Ga3Ni4Zn [Im-3m] by DFT-r2SCAN → magnetic moment 0.00 Bohr magnetons per atom
Ga4N16Sb3TaZn8 [P1] by HSEsol → calculated electronic band gap 2.53 eV
Bi2C2Hf3 [R-3m] by DFT-r2SCAN → density ρ 11.75 g/cm³, atomization energy per atom 6.34 eV atom⁻¹, total DOS at the Fermi energy 0.232 per eV per atom
BGa3Nb2Zr3(11-20) [P6_3/mcm] by DFT-r2SCAN → vacuum work function 4.25 eV
BaP2Zr [P6_3/mmc] by DFT-r2SCAN → density ρ 4.86 g/cm³, decomposition energy (negative if stable) 30 meV per atom, atomization energy per atom 4.99 eV atom⁻¹, total DOS at the Fermi energy 0.14 per eV per atom
Al3Co5Ti2 [R-3m] by DFT-r2SCAN → modulus of rigidity (G) 123 GPa, Young's modulus E 299 GPa
FRb3Te [Pm-3m] by r²SCAN+rVV10 → density ρ 4.09 g/cm³, decomposition energy (negative if stable) -57 meV per atom, atomization energy per atom 3.12 eV atom⁻¹
Ca33Mn4GeO38 [R3] by r²SCAN+U → K_0 113 GPa
Ca3MgTe4 [Pm-3m] by HSE06 with spin-orbit coupling → calculated electronic band gap 0.65 eV
As5FeGdS36Sb17 [P1] by r²SCAN+rVV10 → volume 24.2 Å3/atom
MgHg3Te4 [I-42m] by r²SCAN+rVV10 → density ρ 6.86 g/cm³, decomposition energy (negative if stable) 13 meV per atom, atomization energy per atom 2.12 eV atom⁻¹
Cs2O21Ta2Y10 [P2_1/m] by r²SCAN+rVV10 → magnetic moment 0.00 Bohr magnetons per atom
Ga2O12Sr3V3 [Ia-3d] by DFT-r2SCAN → formation energy per atom -2.71 eV atom⁻¹
Cs3F12O28V13 [I-43m] by DFT-HSE06 → calculated minimum direct band gap 3.83 eV
CdHg3K8Te4(111) [Pm-3m] by r²SCAN+rVV10 → specific surface energy 0.29 J m-2
Al2Se3(100) [Cmc2_1] by DFT-r2SCAN → specific surface energy 0.32 J m-2